## ordered PdSe1.75S0.25 (P3m1)
DFT (LDA) results
remark: doubtful: it includes the strain energy of another functional's geometry
PdSe2–PdS2 mixing energy (P-3m1 endmembers as reference): 1.915 meV/atom